crystal & space group & system & method & remark & calculated bandgap [eV] \\
\hline
TlGaTi2S6 & Pmm2 & +0.8% biaxial strain in the (001) plane & PBE+rVV10L & doubtful: the gap is so narrow that the bands may be crossed or inverted & 0.1 \\
Al$_3$Ga$_3$NSb$_5$ & Pmm2 & - & PBE & - & 0.0 \\
GeO$_7$SiY$_2$ & C2/m & -3% [100] uniaxial strain, lateral dimensions fixed & HSE06@PBE & - & 6.4 \\
MgPb$_4$S$_3$Se$_2$ & Cm & [001]–[010] shear strain: +4.5% & HSE06@PBE & - & 1.0 \\